Computed values

1. tetragonal Cr$_{8}$N (P4$_{2}$/mnm), (100) surface plane, thickness t = 4.1 Å: r2SCAN work function Φ 4.88 eV
2. tetragonal BaGa$_{2}$Pt$_{2}$ (P4/nmm), (100) surface plane, thickness t = 8.9 Å: LDA work function Φ 3.29 eV
3. tetragonal AuIn$_{3}$Ti$_{4}$ (P4/mmm), (110) surface plane, thickness t = 6.2 Å: HISS work function Φ 4.27 eV
4. orthorhombic Al$_{2}$HfPd$_{8}$ (Immm), (001) surface plane, thickness t = 12.2 Å: PBEsol work function Φ 4.79 eV
5. tetragonal Mo$_{4}$NbW$_{5}$ (P4/mmm), (110) surface plane, thickness t = 4.5 Å: HISS work function Φ 4.72 eV
6. tetragonal Ni$_{5}$Sc$_{4}$Sr (P4/mmm), (110) surface plane, thickness t = 6.8 Å: HSE12 work function Φ 3.11 eV
7. tetragonal Cu$_{4}$P$_{2}$Y (P4$_{2}$/mnm), (001) surface plane, thickness t = 7.5 Å: PBEsol work function Φ 4.00 eV
8. tetragonal Ca$_{6}$GaZn (I4/mmm), (100) surface plane, thickness t = 10.5 Å: r2SCAN work function Φ 2.92 eV
9. Ti2Mo3Si4 (P21/c), (100) surface, 12.3 Å film: PBEsol work function Φ 4.75 eV
10. orthorhombic Al$_{2}$IrSc (Cmcm), (001) surface plane, thickness t = 7.0 Å: LDA work function Φ 3.96 eV
11. orthorhombic HfZr$_{2}$ (Cmcm), (001) surface plane, thickness t = 5.1 Å: GAM work function Φ 3.98 eV
12. Heusler Co$_{2}$SnTi, (110) surface plane, thickness t = 6.4 Å: PBEsol work function Φ 4.42 eV